First-principles data

formula & symmetry & system & functional & remark & isotropic ¹⁷⁷Hf hyperfine coupling a [MHz] & axial ¹⁷⁷Hf hyperfine coupling b (A∥ = a + 2b) [MHz] \\
\hline
baddeleyite-type HfO2 & - & Cu–Ca complex (Cu_i–Ca_Hf), charge 0, spin 1/2, about C1 symmetry, nucleus: Hf with 7 O at 2.00 to 2.27 Å, 3.74 Å from the atom with the most spin & r2SCAN on HSE06 geometries & hardly checked against measurements for such a metal; the isotropic part lacks core polarization & 4.16 & 0.88 \\
ordered Hf0.5Zr0.5O2 & Pc & H–Ti complex (H_i–Ti_Hf), polar orthorhombic phase, Hf and Zr in alternate (001) planes, charge -2, spin 1/2, about C1 symmetry, nucleus: Hf with 1 H at 1.98 Å and 7 O at 2.06 to 2.49 Å, 3.61 Å from the atom with the most spin & HSE06 & hardly checked against measurements for such a metal; the isotropic part lacks core polarization & 0.34 & 0.09 \\
hafnon (HfSiO4) & - & Sb substituting for Hf (Sb_Hf), charge 0, spin 1/2, about D2d symmetry, nucleus: Hf with 8 O at 2.11 to 2.27 Å, 3.63 Å from the atom with the most spin, mean of 4 alike & DD-PBE0 on HSE06 geometries & this charge is never the stable one; the isotropic part lacks core polarization & -2.98 & -0.11 \\